DFT results

Formula, Symmetry, Functional, Result
K3Rh2O6, R-3, r²SCAN, Vzz at the K nucleus -2.65 ×10²¹ V/m²; K-site field-gradient asymmetry parameter 0.95; K quadrupolar coupling constant CQ (absolute value) 3.86 MHz; frequency of the uppermost K NQR line 2.20 MHz
RaLaCo2O5, C2/m, HSE, calculated band gap Eg 2.24 eV
Rb2Mg3SnAs4, Cm, r²SCAN+rVV10, Vzz at the Sn nucleus -8.02 ×10²¹ V/m²; Sn-site field-gradient asymmetry parameter 0.94
Mn2SnO4, Pbam, r²SCAN+U, cell volume per atom 11.5 Å³/atom
Ba2Ni2Cu, Immm, r²SCAN, Ba 5d projected DOS at the Fermi level (states/eV per Ba atom) 0.34; Ni 3d projected DOS at the Fermi level (states/eV per Ni atom) 0.33; Cu 3d projected DOS at the Fermi level (states/eV per Cu atom) 0.084
BaCaNi4Si2, P-6m2, r²SCAN, Ba 5p orbital occupancy per atom 6.0; centre of gravity of the occupied Ba 5p states with respect to the Fermi energy -13.91 eV; Ni 3d orbital occupancy per atom 9.0; centre of gravity of the occupied Ni 3d states with respect to the Fermi energy -1.97 eV; Si 3p orbital occupancy per atom 3.5; centre of gravity of the occupied Si 3p states with respect to the Fermi energy -3.45 eV
NiC4O4·4H2O, C2/c, r²SCAN+U+rVV10, K/μ 2.91; longitudinal acoustic velocity 4.77 km s⁻¹; vt 2.31 km s⁻¹; average acoustic velocity 2.60 km s⁻¹; θD 373 K; minimum phonon thermal conductivity 1.2 W m⁻¹ K⁻¹
ScZrPd2Sn2, R3m, r²SCAN, Vzz at the Sc nucleus -0.32 ×10²¹ V/m²; Sc-site field-gradient asymmetry parameter 0.00; Sc quadrupolar coupling constant CQ (absolute value) 1.71 MHz; frequency of the uppermost Sc NQR line 0.367 MHz; Vzz at the Zr nucleus 0.63 ×10²¹ V/m²; Zr-site field-gradient asymmetry parameter 0.00